DFT results

Within r2SCAN+SOC, a (110)-oriented surface of CuHfSc (I4mm, tetragonal) (4.4 Å film) (remark: doubtful: it includes the strain energy of another functional's geometry) is found to have a surface energy of 1.47 J/m2.

A (11-20)-oriented surface of LiRbGeF<sub>6</sub> (P312, trigonal) (7.8 Å film) was studied in PBEsol, where its surface energy equals 0.61 J/m2.

Within PBEsol, a (001)-oriented surface of Cu<sub>2</sub>Au<sub>3</sub> (C2/m, monoclinic) (8.9 Å film) is found to have a surface energy of 1.32 J/m2. Experiment gives Cu0.4Au0.6 (alloy) a mean surface energy of 0.91 J/m² (1123 K).

Within HSE06, a (110)-oriented surface of AgMg<sub>2</sub>Ca<sub>3</sub> (P4/mmm, tetragonal) (5.2 Å film) (remark: doubtful: it includes the strain energy of another functional's geometry) is found to have a surface energy of 0.53 J/m2.

Within r2SCAN, the (11-20) surface of NaRhS2 (P-3m1) (5.4 Å film) is found to have a surface energy of 1.13 J/m2.

A (101)-oriented surface of Co<sub>8</sub>Ta (I4/mmm, tetragonal) (9.6 Å film) was studied in r2SCAN, where its surface energy equals 2.60 J/m2.

A (10-10)-oriented surface of ScLaP<sub>2</sub> (R-3m, rhombohedral) (11.5 Å film) was studied in PBEsol, where its surface energy equals 1.51 J/m2.

Within r2SCAN+SOC, a (10-10)-oriented surface of YLaP<sub>2</sub> (R-3m, rhombohedral) (10.6 Å film) (remark: doubtful: it includes the strain energy of another functional's geometry) is found to have a surface energy of 1.73 J/m2.

The (100) surface of Ba5Sr4 (I4/mmm) (21.5 Å film) was studied in PBEsol, where its surface energy equals 0.38 J/m2.

Within optPBE-vdW, a (100)-oriented surface of Ir<sub>4</sub>Fe<sub>5</sub> (I4/mmm, tetragonal) (7.8 Å film) (remark: doubtful: it includes the strain energy of another functional's geometry) is found to have a surface energy of 2.82 J/m2.

A (100)-oriented surface of AgAuCa<sub>6</sub> (I4/mmm, tetragonal) (13.0 Å film) was studied in r2SCAN, where its surface energy equals 0.55 J/m2.

A (100)-oriented surface of Al<sub>4</sub>RhIr<sub>3</sub> (I4/mmm, tetragonal) (6.3 Å film) was studied in HSE12 (remark: doubtful: it includes the strain energy of another functional's geometry), where its surface energy equals 2.34 J/m2.